Computed values

Crystal & Symmetry & Case & Method & Result \\
\hline
In8NAs4Sb3 & P3m1, #156 & - & PET-OMat-S (machine-learned potential) & volume per atom 30 Å³ per atom \\
HfSiC2 & P3m1, #156 & +1% uniaxial strain along [0001] & DFT (PBEsol) & harmonic mean of the directional hole effective masses 0.701 m_0; ΔE vs. the undeformed cell 0.605 meV atom⁻¹; tension-positive uniaxial stress 1.595 GPa \\